DFT results

- Ni2CuGa (I4/mmm): PBEsol theoretical VBM–CBM gap 0.00 eV
- Be3ZnGa4As4Te4 (P2221): G0W0 with spin-orbit coupling theoretical VBM–CBM gap 2.25 eV
- KCo4Al2As2 (P4/mmm): r2SCAN theoretical VBM–CBM gap 0.00 eV
- CoCrO3 (R-3): HSE06 theoretical VBM–CBM gap 3.89 eV